First-principles data

When CaInGeH (P3m1) is calculated with GGA-PBEsol (remark: doubtful), the total (electronic + ionic) dielectric constant is 31. When Sc2InGaO6 (P-3m1, trigonal) is calculated with HSE, the calculated E_g (direct) is 3.793 eV. We ran DFT-LDA on CsKPdH2 (I4mm, tetragonal) and found that its min. optical phonon freq. at Γ (imag. as negative) is 41.29 cm⁻¹. When Be3ZnS2Se2 (R3m, rhombohedral) (under biaxial strain of -1.5% in the (0001) plane) is calculated with GGA-PBEsol (remark: without LO-TO splitting), the highest optical phonon frequency at Γ is 619 cm⁻¹. We ran r²SCAN on MgZrTeO6 (P312, trigonal) (under biaxial strain of +2% in the (11-20) plane) and found that its strain energy per atom is 5.191 meV/atom and its mean in-plane stress σ_∥ (positive = tensile) is 3.246 GPa. When SnFe3Ge2 (P6/mmm, hexagonal) is calculated with r²SCAN, the min. optical phonon freq. at Γ (imag. as negative) is 68.43 cm⁻¹. When HfSnSe2Te2 (P-3m1, trigonal) (uniaxial strain ∥ [0001]: -1.2%) is calculated with rev-vdW-DF2, the min. optical phonon freq. at Γ (imag. as negative) is 20.66 cm⁻¹. When FeIr3 (P4/mmm, tetragonal) ((001) biaxial strain, ε_∥ = +2.25%, ε_⊥ = 0) is calculated with GGA-PBEsol, the near-Fermi-level density of states (DOS, window half-width ≈ 0.4 eV) is 1.118 states/eV per atom, the maximum zone-centre vibrational frequency of the computational cell is 213.8 cm⁻¹, the largest on-site spin moment is 2.581 μ_B, the strain energy per atom is 28.42 meV/atom and the mean in-plane stress σ_∥ (positive = tensile) is 14.17 GPa. We ran HISS on Sc6Co2NiPt3 (I4mm, tetragonal) and found that its near-Fermi-level density of states (DOS, window half-width ≈ 0.4 eV) is 0.357 states/eV per atom, its spin polarisation in the vicinity of the Fermi level is 30.04 % and its largest on-site spin moment is 1.689 μ_B. We ran PET-OMat-S (machine-learned potential) on Al7N2P4As (R3m, rhombohedral) and found that its isotropic shear modulus μ (Hill approximation) is 42.71 GPa, its E_VRH is 110.5 GPa, its C11 is 140.0 GPa, its C12 is 62.34 GPa, its C13 is 50.72 GPa and its C33 is 205.0 GPa. When BaCaCu2P2 (P-3m1) is calculated with DFT-LDA, the near-Fermi-level density of states (DOS, window half-width ≈ 0.2 eV) is 0.180 states/eV per atom. We ran PET-OMat-S (machine-learned potential) on AlVCl6 (R-3, rhombohedral) and found that its isotropic shear modulus μ (Hill approximation) is 28.81 GPa, its E_VRH is 66.76 GPa, its maximum zone-centre vibrational frequency of the computational cell is 315.4 cm⁻¹, its enthalpy of mixing ΔH_mix from the R-3c end members VCl3 and AlCl3 is 13.96 meV/atom, its VRH Poisson's ratio is 0.159 and its polycrystalline longitudinal sound velocity is 5.028 km/s.